First-principles data

At the DFT (r2SCAN) level, the (100) surface of Li3ClI2 (Imm2) (8.6 Å film) shows an electron affinity χ of 1.63 eV.
According to DFT (PBEsol), the (010) surface of Cs2Tl3Cl5 (C2/m) (9.1 Å film) has an electron affinity χ of 1.42 eV.
According to r2SCAN+D3(BJ), the (100) surface of Ca2AsH (P4/nmm) (6.5 Å film) has an electron affinity χ of 1.62 eV.
At the hybrid DFT (HSE06) level, the (010) surface of BiMnSe3 (P21/m) (3.6 Å film) (remark: doubtful) shows an electron affinity χ of 5.02 eV.
At the hybrid DFT (HSE06) level, the (010) surface of MgY2Te4 (C2/m) (6.4 Å film) shows an electron affinity χ of 3.48 eV.
At the DFT (r2SCAN) level, the (110) face of Pb3Se3SnTe (P4mm) (15.7 Å thick) shows an electron affinity χ of 3.76 eV.
According to HSEsol, the (010) face of HgMgS3Zn (Imm2) (6.0 Å thick) has an electron affinity χ of 3.68 eV.
At the HSEsol level, the (010) surface of Cu2ZnSiSSe3 (Cm) (7.7 Å film) shows an electron affinity χ of 3.86 eV.
According to r2SCAN+SOC, the (101) face of FIRb (I4/mmm) (8.1 Å thick) has an electron affinity χ of 2.64 eV.
According to DFT (r2SCAN), P substituting for Sb (6-fold site) in a sheet of Bi2Sb2S3Se3 (1 in 12) (remark: doubtful) has an electron affinity χ of 4.39 eV.
According to N12, the (100) surface of RaAgPoF (P4/nmm) (7.0 Å film) has an electron affinity χ of 2.23 eV.
At the DFT (PBEsol) level, the (11-20) surface of Li2BaCaP2 (P-3m1) (6.6 Å film) shows an electron affinity χ of 2.57 eV.
At the HSEsol level, a neutral Te-on-S antisite in a sheet of Hf3S3Se2Te (cell size N_atoms = 36) (remark: doubtful) shows an electron affinity χ of 4.89 eV.
According to DFT (r2SCAN), the (11-20) face of Br6NaRb2Rh (P-3m1) (11.0 Å thick) has an electron affinity χ of 4.54 eV.
According to HLE17, the (11-20) face of CKNO (R3m) (6.2 Å thick) has an electron affinity χ of 1.52 eV.
According to DFT (PBEsol), the (11-20) face of As2Ga5N2P (R3m) (5.5 Å thick) (remark: doubtful: the cell's symmetry or starting geometry may have kept it from a lower structure) has an electron affinity χ of 4.56 eV.
According to DFT (PBEsol), the (110) face of HgKTeTl (F-43m) (5.7 Å thick) (remark: doubtful: the cells may differ in a second way, such as a distortion that only some of them made, so their differences needn't come from the stated change) has an electron affinity χ of 2.56 eV.
According to DFT (PBEsol), the (11-20) face of Ge3Se2Sn2Te3 (R3m) (8.3 Å thick) has an electron affinity χ of 4.12 eV.
According to DFT (PBEsol), the (100) surface of Ra2MgF6 (I4/mmm) (8.2 Å film) has an electron affinity χ of 1.47 eV.
At the DFT (PBEsol) level, the (110) face of Al2SSi (I-42d) (11.7 Å thick) shows an electron affinity χ of 4.54 eV.
According to DFT (r2SCAN), the (11-20) face of NaS2Tb (R-3m) (4.0 Å thick) has an electron affinity χ of 3.37 eV.
According to HSE06+D3(BJ), a 2D form of Ga5In3S4Se4 (Pm) (1 monolayer) (remark: doubtful) has an electron affinity χ of 3.80 eV.
At the DFT (PBEsol) level, the (11-20) surface of BeCdSSe (P3m1) (17.1 Å film) shows an electron affinity χ of 3.75 eV.
According to mBEEF, the (100) surface of RbAgHgTe2 (C2/m) (13.7 Å film) has an electron affinity χ of 3.64 eV.
According to DFT (PBEsol), the (010) surface of TiSiO4 (Cmmm) (6.3 Å film) has an electron affinity χ of 6.37 eV.
According to r2SCAN+rVV10, the (100) face of KLiS (P4/nmm) (17.1 Å thick) has an electron affinity χ of 1.30 eV.
According to DFT (PBEsol), the (100) face of C3GeSi4 (Pmn21) (8.0 Å thick) has an electron affinity χ of 4.61 eV.
According to DFT (PBEsol), the (10-10) surface of NaIrS2 (P-3m1) (12.6 Å film) has an electron affinity χ of 4.21 eV.
According to mTASK, a 2D form of O3PdTe (P21/m) (2-layer stack) has an electron affinity χ of 2.78 eV.
At the hybrid DFT (HSE06) level, the (010) face of AsGa2InSb2 (Cm) (4.3 Å thick) shows an electron affinity χ of 3.53 eV.
At the HSE06+D3 level, a 2D form of Hf4S10Sn (C2/m) (2-layer stack) shows an electron affinity χ of 5.23 eV.
According to mTASK, the (11-20) face of AuH2Li (R-3m) (14.1 Å thick) has an electron affinity χ of 2.79 eV.